1. CdZn2Te3 (space group Cmc21): PET-OMat-S (machine-learned potential) arithmetic mean of the Voigt and Reuss shear moduli 18.42 GPa, Young's modulus (Voigt–Reuss–Hill average) 47.83 GPa, VRH Poisson's ratio 0.298, longitudinal sound velocity vl (polycrystalline) 3.422 km s⁻¹, transverse sound velocity vt of the polycrystalline aggregate 1.834 km s⁻¹, ΘD (elastic) 192.8 K
2. B2NP (space group Pmc21), (110) surface, 10.0 Å film: hybrid DFT (HSE06) mean nearest-neighbour distance 1.631 Å, slab thickness d between the centres of the outermost atoms 8.847 Å, minimum distance between any two atoms 1.411 Å
3. MnRu4Ir (space group Pm): PET-OMat-S (machine-learned potential) transverse sound velocity vt of the polycrystalline aggregate 3.522 km s⁻¹, ΘD (elastic) 484.7 K
4. tetragonal Sc2AlSi2 (space group P4/mbm): WC DOS within ~0.4 eV of EF 0.387 states/eV per atom
5. TaMo, (001)-oriented film, parent-cubic {110} orientation, thickness of about 11 Å, with replacement of the outermost tantalum by tungsten: hybrid DFT (HSE06) calculated E_gap 0.00 eV
6. tetragonal Rb3PtO4 (space group I4/mmm), V_Rb (q = 0) center (8-fold site), 32-atom cell, chemical potentials of the pure elements: hybrid DFT (HSE06) (remark: doubtful: it includes the strain energy of another functional's geometry) E_form 3.11 eV
7. rhombohedral Ga4BAs5 (space group R3m), Al_B center, on 1 of 4 sublattice sites: hybrid DFT (HSE06) calculated largest energy gap near the Fermi level 0.833 eV, calculated energy separation between the highest filled and lowest empty states 0.833 eV
8. tetragonal Mn3CoFe6Ni6 (space group I4mm): DFT (r2SCAN) formation energy from the elements -0.06 eV per atom
9. bcc vanadium, Co_V center, Co doping level: 12.5%: HISS DOS within ~0.4 eV of EF 0.827 states/eV per atom
10. NaCrF6 (space group Fm-3m), (001) surface, 4.1 Å film: DFT (r2SCAN) mean nearest-neighbour distance 1.821 Å, slab thickness d between the centres of the outermost atoms 3.440 Å, minimum distance between any two atoms 1.720 Å
11. trigonal V3MnGa2C2 (space group P3m1), v_Mn (q = 0) center, periodic cell with 32 atoms: DFT (r2SCAN) average nearest-neighbor outward relaxation at the defect site 0.029 Å, displacement d_max of the most displaced host atom 0.075 Å
12. monoclinic Sn2GeSi2C (space group Cm): DFT (r2SCAN) average Ge nearest-neighbor distance 2.383 Å, average Sn nearest-neighbor distance 2.226 Å
13. Y4Au3Zn (space group P4/mmm): DFT-LDA calculated E_gap 0.00 eV
14. rhombohedral MoW3Cr9 (space group R3m): DFT (PBEsol) atomic volume 12.7 Å^3/atom
15. tetragonal Nb5W4 (110) surface (space group I4/mmm), thickness t = 13.7 Å: hybrid DFT (HSE06) DOS within ~0.2 eV of EF 0.735 states/eV per atom
16. Ru4Al3B2 (space group P4/mmm): WC DOS within ~0.4 eV of EF 0.288 states/eV per atom
17. YPt3P (space group I4mm): DFT (r2SCAN) unit cell dimension a 3.983 Å, lattice parameter c 10.92 Å
18. MgFeBi2O6 (space group R3): DFT-LDA DOS within ~0.4 eV of EF 0.396 states/eV per atom, spin polarisation in the vicinity of the Fermi level -82.83 %, largest local spin magnetic moment μ_spin 1.680 μ_B
19. PdAl4Si (space group R-3m), Ge substituting for Al (4-fold site), 1 in 16: DFT (r2SCAN) DOS within ~0.4 eV of EF 0.303 states/eV per atom
20. trigonal Sr6Pt2Au (10-11) surface (space group P-31m), thickness t = 9.5 Å: DFT (PBEsol) calculated E_gap 0.00 eV
21. monoclinic In2Ga6N7Sb (space group Pm), Ga_In (q = 0) center (2-fold site), 32-atom cell, chemical potentials of the pure elements: DFT (r2SCAN) E_form -0.23 eV
22. cubic dimagnesium carbide (Mg2C) (space group Fm-3m), Se_C center, on 1 of 16 sublattice sites: DD-r2SCANH (remark: doubtful: the moment doesn't fit the electron count, so bands are partly filled on this k-mesh) calculated largest energy gap near the Fermi level 0.584 eV, calculated energy separation between the highest filled and lowest empty states 0.000 eV, total spin moment per cell 1 μ_B, largest local spin magnetic moment μ_spin 0.009 μ_B
23. rhombohedral Sr4MgIn3 (space group R-3m): PET-MAD-S 1.6 (machine-learned potential) arithmetic mean of the Voigt and Reuss shear moduli 18.88 GPa, Young's modulus (Voigt–Reuss–Hill average) 46.19 GPa, elastic modulus C11 59.60 GPa, elastic modulus C12 15.48 GPa, elastic modulus C13 8.09 GPa, elastic modulus C33 68.12 GPa
24. Ge2SeTe (space group Pmc21), sheet, 2 layers: rev-vdW-DF2 (remark: doubtful: the cells may differ in a second way, such as a distortion that only some of them made, so their differences needn't come from the stated change) cleavage energy Ecl 0.44 J m⁻²